## Rb2VCl5Br (#107), Ta replacing vanadium, 1 in 4
MACE-MPA-0 (machine-learned potential) results
substitution energy: -1.62 eV

## ZrCoSi (zirconium cobalt silicide) (#11), Al replacing Si (next to 3 Co and 6 Zr), 1 in 12
PET-OMAD-S (machine-learned potential) results
substitution energy: 1.65 eV

## Zr-Pd-Cu-Al compound Zr3PdCu2Al3 (#189), Zn replacing Cu, 1 in 12
DFT-r2SCAN results
substitution energy: -0.24 eV

## Zr-Ag-Al compound Zr2AgAl (#123), Tl replacing Al, 1 in 8
PET-MAD-S 1.6 (machine-learned potential) results
substitution energy: 1.16 eV

## MnP-type palladium monosilicide (#62), Cu replacing Pd, 1 in 16
DFT-PBEsol results
substitution energy: 1.43 eV

## Bi3SbSe3 (#11), Mg replacing Bi (next to 1 Sb and 5 Se), 1 in 12
DFT (LDA) results
remark: doubtful: it includes the strain energy of another functional's geometry
substitution energy: -0.81 eV

## Sc2TiSnN (scandium titanium tin nitride) (#123), La replacing Sc, 1 in 12
PET-OMat-S (machine-learned potential) results
substitution energy: 1.27 eV

## rhombohedral bismuth(III) selenide, Pt replacing Bi, 1 in 14
rVV10 results
substitution energy: 1.36 eV

## chalcopyrite silver gallium telluride, Hg replacing Ga, 1 in 8
DFT-PBEsol results
substitution energy: 0.85 eV

## Zr5Si3 (P-31m), Sb substituting for Si, 1 in 18
DFT (LDA) results
remark: doubtful: it includes the strain energy of another functional's geometry
substitution energy: 0.40 eV

## Y2NiGe3 (yttrium nickel germanide) (#191), Pt replacing Ni, 1 in 4
DFT (LDA) results
remark: doubtful: it includes the strain energy of another functional's geometry
substitution energy: -0.53 eV

## LiZn2GaSe4 (lithium zinc gallium selenide) (#121), Al replacing Ga, 1 in 4
DFT-HSE06 results
substitution energy: -0.76 eV

## CdI2-type nickel dioxide, Ru replacing Ni, 1 in 9
optB88-vdW results
remark: doubtful: it includes the strain energy of another functional's geometry
substitution energy: 0.07 eV

## La5Si3O (#193), S replacing O, 1 in 4
vdW-DF-cx results
remark: doubtful: it includes the strain energy of another functional's geometry
substitution energy: 2.00 eV

## ordered GeSe0.25Te0.75 (#8), Sb replacing Te (site 2 of 2), 1 in 9
rev-vdW-DF2 results
remark: doubtful: it includes the strain energy of another functional's geometry
substitution energy: 0.66 eV

## Ca-Zn-In-Ga compound Ca2Zn4InGa3 (#21), Li replacing Zn (site 1 of 3), 1 in 12
PET-OMat-S (machine-learned potential) results
substitution energy: 0.01 eV